First-principles data

| compound | system | functional | remark | initial-state Ga 1s binding-energy shift (relative to its element's mean in the defect-free film) [eV] | initial-state Ga 1s binding-energy shift (relative to the same atom without the defect) [eV] |
|---|---|---|---|---|---|
| low-density a-InGaZnO4 model with ρ = 5.24 g·cm⁻³ | Ga atom (bonded to 4 O; 3.81 Å from the defect) at an O vacancy holding one H (charge +1; as H on metal; the missing O was bonded to 2 Ga and 1 Zn; nearest metals Ga at 1.7 Å, Ga at 1.8 Å, Zn at 3.4 Å, Ga at 3.9 Å and In at 3.9 Å) | r2SCAN | not checked against measurements; a learned potential made the glass; without the cell's charged background, about 0.2 eV higher per unit of positive charge; with the core hole its sign may differ | 0.11 | 0.07 |